Calculations on ordered HgS₀.₂₅Se₀.₇₅ (P3m1) (on the lattice of Cd4SSe3) with PET-OMat-S (machine-learned potential) yield a polycrystalline shear modulus in the Voigt-Reuss-Hill approximation of 13.66 GPa, a polycrystalline Young's modulus (Hill) of 37.61 GPa, an elastic tensor component C11 of 68.98 GPa, an elastic tensor component C12 of 44.07 GPa, an elastic tensor component C13 of 37.72 GPa and an elastic tensor component C33 of 80.98 GPa.
Calculations on Ru₄LaCaGe₄ (P4/mmm) with PET-OMat-S (machine-learned potential) yield a polycrystalline shear modulus in the Voigt-Reuss-Hill approximation of 53.94 GPa, a polycrystalline Young's modulus (Hill) of 138.5 GPa, an elastic tensor component C11 of 191.1 GPa, an elastic tensor component C12 of 69.98 GPa, an elastic tensor component C13 of 75.31 GPa and an elastic tensor component C33 of 145.3 GPa.
Calculations on AuTa₄C₂P (P6̄m2) with PET-MAD-S 1.6 (machine-learned potential) yield a polycrystalline shear modulus in the Voigt-Reuss-Hill approximation of 99.78 GPa, a polycrystalline Young's modulus (Hill) of 257.8 GPa, an elastic tensor component C11 of 312.1 GPa, an elastic tensor component C12 of 119.2 GPa, an elastic tensor component C13 of 165.8 GPa and an elastic tensor component C33 of 348.6 GPa.
Calculations on Y₃GeN (Pm3̄m) with PET-OMat-S (machine-learned potential) yield a polycrystalline shear modulus in the Voigt-Reuss-Hill approximation of 54.84 GPa, a polycrystalline Young's modulus (Hill) of 137.0 GPa, an elastic tensor component C11 of 191.2 GPa, an elastic tensor component C12 of 40.71 GPa, an elastic tensor component C44 of 44.29 GPa and a ν_VRH of 0.249.
Calculations on CsMgAlP2 (C2/m) with PET-MAD-S 1.6 (machine-learned potential) (remark: doubtful: the cell is unstable against strain in DFT) yield a polycrystalline shear modulus in the Voigt-Reuss-Hill approximation of 14.94 GPa, a polycrystalline Young's modulus (Hill) of 38.90 GPa, a ν_VRH of 0.302, a polycrystalline longitudinal sound velocity of 4.207 km/s, a polycrystalline transverse sound velocity of 2.242 km/s and an elastic-constant Debye temperature TD of 247.1 K.
With PBEsol, we obtain for RbLi2LaCl6 (R-3) a polycrystalline shear modulus in the Voigt-Reuss-Hill approximation of 7.15 GPa, a polycrystalline Young's modulus (Hill) of 18.53 GPa, an elastic tensor component C11 of 30.25 GPa, an elastic tensor component C12 of 11.80 GPa and an elastic tensor component C13 of 8.06 GPa.
With PET-OMat-S (machine-learned potential), we obtain for AuMo₂Se₄ (Fd3̄m) (on the lattice of Cr2AuSe4) a polycrystalline shear modulus in the Voigt-Reuss-Hill approximation of 11.43 GPa, a polycrystalline Young's modulus (Hill) of 32.66 GPa, an elastic tensor component C11 of 90.54 GPa, an elastic tensor component C12 of 69.93 GPa, an elastic tensor component C44 of 12.24 GPa and a ν_VRH of 0.429.
With MEAM (force field), we obtain for CoNi₂Mn (I4/mmm) a polycrystalline shear modulus in the Voigt-Reuss-Hill approximation of 74.04 GPa, a polycrystalline Young's modulus (Hill) of 195.8 GPa, an elastic tensor component C11 of 245.9 GPa, an elastic tensor component C12 of 144.3 GPa, an elastic tensor component C13 of 152.7 GPa and an elastic tensor component C33 of 262.4 GPa.